At the HSE06 level, a N interstitial defect paired with Si-site Ti in 4H-SiC (4H polytype, charge 0, spin 1/2, on the quasi-cubic site of Si, about Cs symmetry, nucleus: Si with 4 C at 1.85 to 1.89 Å, 2.65 Å from the atom with the most spin, mean of 2 alike) (remark: the isotropic part lacks core polarization) shows an isotropic ²⁹Si hyperfine coupling a of -92.4 MHz and an axial ²⁹Si hyperfine coupling b (A∥ = a + 2b) of -14.4 MHz.

At the PBEsol on HSE06 geometries level, Cd on Si's site in beta-Si3N4 (space group P63/m) (charge -1, spin 1/2, about Cs symmetry, nucleus: Si with 4 N at 1.64 to 1.77 Å, 3.61 Å from the atom with the most spin, mean of 2 alike) (remark: the isotropic part lacks core polarization) shows an isotropic ²⁹Si hyperfine coupling a of 3.29 MHz and an axial ²⁹Si hyperfine coupling b (A∥ = a + 2b) of -0.29 MHz.

According to r2SCAN on HSE06 geometries, a N interstitial defect paired with a S substitutional in c-Si (charge 0, spin 1/2, about Cs symmetry, nucleus: Si with 4 Si at 2.35 to 2.36 Å, 3.87 Å from the atom with the most spin) (remark: the cell is far too small for this state; the isotropic part lacks core polarization) has an isotropic ²⁹Si hyperfine coupling a of -21.3 MHz and an axial ²⁹Si hyperfine coupling b (A∥ = a + 2b) of -0.79 MHz.

At the HSE06 level, F on O's site next to a vacancy of Si in ZrSiO4 (space group I41/amd) (charge 0, spin 1/2, about Cs symmetry, nucleus: Si with 4 O at 1.62 to 1.64 Å, 4.33 Å from the atom with the most spin, mean of 2 alike) (remark: the isotropic part lacks core polarization) shows an isotropic ²⁹Si hyperfine coupling a of 0.57 MHz and an axial ²⁹Si hyperfine coupling b (A∥ = a + 2b) of -0.13 MHz.

According to DD-PBE0 on HSE06 geometries, Hf-site Ti paired with Si-site Al in zircon-type HfSiO₄ (charge +2, spin 3/2, about C1 symmetry, nucleus: Si with 4 O at 1.60 to 1.66 Å, 3.52 Å from the atom with the most spin) (remark: the isotropic part lacks core polarization) has an isotropic ²⁹Si hyperfine coupling a of 12.5 MHz and an axial ²⁹Si hyperfine coupling b (A∥ = a + 2b) of -0.26 MHz.

According to r2SCAN on HSE06 geometries, C on N's site next to N on O's site in Si2N2O (space group Cmc21) (charge +1, spin 1/2, about C1 symmetry, nucleus: Si with 3 N at 1.65 to 1.71 Å and 1 C at 1.83 Å, 1.71 Å from the atom with the most spin) (remark: the isotropic part lacks core polarization) has an isotropic ²⁹Si hyperfine coupling a of 11.6 MHz and an axial ²⁹Si hyperfine coupling b (A∥ = a + 2b) of -6.98 MHz.

At the DD-PBE0 on HSE06 geometries level, Si-site P paired with Ge-site P in zinc-blende SiGe (an ordered alloy, charge +1, spin 1/2, about C3v symmetry, nucleus: Si with 1 P at 2.30 Å and 3 Ge at 2.40 to 2.42 Å, 4.03 Å from the atom with the most spin, mean of 3 alike) (remark: the isotropic part lacks core polarization) shows an isotropic ²⁹Si hyperfine coupling a of 5.41 MHz and an axial ²⁹Si hyperfine coupling b (A∥ = a + 2b) of -0.85 MHz.